Calculated properties

compound; symmetry; case; theory; remark; result; lab value
omeiite (OsAs2); Pnnm, #58; -; GGA-PBE; -; hole mass (harmonic mean over directions) 1.115 m_e; -
zinc-blende AlAs; F-43m; -2.4% biaxial strain in the (110) plane, other dimensions held; r²SCAN; -; "hole mass (harmonic mean over directions) 0.281 m_e; energy relative to the unstrained cell 16.32 meV/atom; mean in-plane stress, positive in tension -4.942 GPa"; -
alpha-B; R-3m; -3% biaxial strain in the (0001) plane; r2SCAN+rVV10; -; "hole mass (harmonic mean over directions) 0.239 m_e; energy relative to the unstrained cell 25.71 meV/atom; mean in-plane stress, positive in tension -20.05 GPa"; unstrained B (β-rhombohedral, R-3m): hole mass = 1.8 m_e
rock-salt NaBr; Fm-3m; -1.5% biaxial strain in the (110) plane; r²SCAN; -; "hole mass (harmonic mean over directions) 1.060 m_e; energy relative to the unstrained cell 1.553 meV/atom; mean in-plane stress, positive in tension -0.703 GPa"; -
tetragonal Al2PAs; P-4m2, #115; (001) biaxial strain, ε∥ = +2%, ε⊥ = 0; GGA-PBE; -; "hole mass (harmonic mean over directions) 0.264 m_e; energy relative to the unstrained cell 8.955 meV/atom; mean in-plane stress, positive in tension 3.101 GPa"; -
vacancy-ordered double perovskite Cs2SnCl6; -; +0.5% equibiaxial strain in (001); GGA-PBEsol; doubtful; hole mass (harmonic mean over directions) 1.689 m_e; -
beta-NaN3; -; +3% strain applied along the [0001] axis; DFT-LDA; -; "hole mass (harmonic mean over directions) 2.030 m_e; energy relative to the unstrained cell 3.458 meV/atom; uniaxial stress, positive in tension 2.957 GPa"; -
tetragonal Ga2AlN3; I-4m2, #119; fixed In2AlN3 cell; PBEsol+D3; -; hole mass (harmonic mean over directions) 0.274 m_e; -